DFT results

PBEsol on HSE06 geometries run on silicon, Al–Al complex (Al(Si)–Al(Si)), charge -1, spin 1/2, about D3d symmetry, nucleus: Si with 4 Si at 2.34 to 2.36 Å, 3.89 Å from the atom with the most spin, mean of 12 alike finished: local spin population from Voronoi analysis = 0.001 electrons